First-principles data

- cubic ReBe4Si (F-43m): isotropic Eliashberg theory in PBEsol superconducting temperature by isotropic Eliashberg theory 6.4 K
- orthorhombic Li2MnBr4 (Cmmm): r2SCAN+U+rVV10 density 3.97 g/cm³, energy above competing phases 0 meV/atom